First-principles data

[r²SCAN] Sr3InP3 (Pnma): formation energy = -1.16 eV/atom
[r²SCAN] Ca2Nb5O9 (P4/mmm): formation energy = -2.71 eV/atom
[r²SCAN] CuZn2AlS4 (I-42m): formation energy = -0.98 eV/atom
[r²SCAN] lithium calcium orthosilicate (Li2CaSiO4) (I-42m): formation energy = -2.91 eV/atom
[PBEsol] V2Mo2C3 (C2/m): formation energy = -0.38 eV/atom
[r²SCAN+rVV10] dolomite calcium magnesium dicarbonate: formation energy = -2.37 eV/atom; vs experiment: formation enthalpy = -2.411 eV/atom (dolomite, 298 K)
[r²SCAN] TbNiB4 (I4/mmm): formation energy = -0.65 eV/atom
[r²SCAN] Y5Pd2 (C2/c): formation energy = -0.53 eV/atom
[r²SCAN] Lu6WO12 (R-3): formation energy = -3.60 eV/atom
[r²SCAN] Sc2Fe (I4/mmm): formation energy = 0.03 eV/atom
[r²SCAN] Mn3Nb6O11 (P-3m1): formation energy = -2.37 eV/atom
[r²SCAN+rVV10] Rb2W(O2)4 (P2_1/c): formation energy = -1.28 eV/atom
[r²SCAN] ScZr8Nb7C16 (P-1): formation energy = -0.86 eV/atom
[r²SCAN+U] γ-lead(II) orthovanadate, non-spin-polarized: formation energy = -1.99 eV/atom; vs experiment: Pb3V2O8 (P21/c): formation enthalpy = -2374 kJ/mol (298 K)
[r²SCAN] YScFe4 (F-43m): formation energy = -0.04 eV/atom
[r²SCAN0] ordered Hf0.875Zr0.125O2 (Fm-3m): formation energy = -3.81 eV/atom
[r²SCAN] Hf2BN (Cmcm): formation energy = -1.34 eV/atom
[r²SCAN+rVV10] La5BiAs4 (R-3m): formation energy = -1.71 eV/atom
[r²SCAN+rVV10] ScInS3 (Cmc21): formation energy = -1.44 eV/atom
[r²SCAN] BaSr15Nb8O24N8 (Cm): formation energy = -2.70 eV/atom
[r²SCAN+rVV10] half-Heusler TiPtSn: formation energy = -0.94 eV/atom
[r²SCAN] Y4Ni3Ge (Pmm2): formation energy = -0.53 eV/atom
[r²SCAN] Sr6Al7O16 (I-43d): formation energy = -3.25 eV/atom
[r²SCAN] Y2Al3Si4 (Cmce): formation energy = -0.38 eV/atom
[HSE06] CaBeO2 (I-42d): formation energy = -2.74 eV/atom
[r²SCAN] Sr7ZnAl16Si16O64 (P1): formation energy = -3.20 eV/atom
[r²SCAN] Er2RhAl4Ge2 (I4/mmm): formation energy = -0.82 eV/atom
[r²SCAN] Sc3SbS (C2/c): formation energy = -1.27 eV/atom
[r²SCAN] HfFeSi2 (Immm): formation energy = -0.58 eV/atom
[r²SCAN] YZr3N (Pm-3m): formation energy = -0.63 eV/atom
[r²SCANh] Sr15ZnGe16O48 (Cm): formation energy = -2.38 eV/atom
[PBEsol] Cr8Ru (I4/mmm): formation energy = 0.05 eV/atom